Calculated properties

At the r²SCAN ΔSCF on r²SCAN+rVV10 geometries level, a surface Rh atom (bonded to 9 Rh, and to Cl of the adsorbate; 0.1 Å above the adsorbate-free surface's top heavy atom; one of 2 alike) beside intact adsorbed SiMe2Cl2 on bare Rh(111) slab (θ = 1.01 nm⁻²) (remark: its lab check passed, but had no case like this; at best metastable, as a reacted form is lower) shows a core-level Rh 3d5/2 binding energy (from the Fermi level, calibrated to one measured line) of 306.84 eV, a core-level Rh 3d5/2 binding-energy shift (relative to the substrate's own line) of -0.38 eV, an initial-state part of the Rh 3d5/2 shift (relative to the substrate's own line) of -0.43 eV and a final-state (screening) part of the Rh 3d5/2 shift (relative to the substrate's own line) of 0.05 eV.